DFT results

When hexagonal V₄C₃Si (P6₃/mmc, No. 194) is calculated with r2SCAN (remark: without LO-TO splitting), the maximum zone-center phonon frequency (no LO-TO splitting) is 720 cm^-1.